Simulation summary

Formula & Space group & Theory & Density of states within about 0.4 eV of the Fermi energy [states/eV per atom] \\
\hline
Ti-Al compound TiAl5 & R-3c & MS1 & 0.559 \\
Hf-Ru-In compound HfRu2In & Immm & PBEsol & 0.956 \\